An ordered alloy formed by replacing 1 out of every 16 Mo atoms with Mn in Mo (Im-3m) (Mo15Mn (Pm-3m), neutral cell, [100] uniaxial tension with lateral and shear stresses relaxed) was studied in DFT-PBEsol (remark: may be of another magnetic state), where its true tensile stress (at 12.5% tensile strain) equals 26.8 GPa, its true tensile stress (at 13.8% tensile strain) equals 26.1 GPa and its true tensile stress (at 15% tensile strain) equals 24.6 GPa.

Ru (Fm-3m) (stretched along [100] with all other stress components relaxed to a constant 8 GPa hydrostatic pressure, stress and strain in excess of their hydrostatic values) was studied in RPBE (remark: past the first instability in r2SCAN), where its true tensile stress (at 10% tensile strain) equals 30.9 GPa, its true tensile stress (at 12.5% tensile strain) equals 37.0 GPa, its true tensile stress (at 15% tensile strain) equals 42.1 GPa, its true tensile stress (at 17.5% tensile strain) equals 45.8 GPa, its true tensile stress (at 20% tensile strain) equals 48.2 GPa and its true tensile stress (at 22.5% tensile strain) equals 49.2 GPa.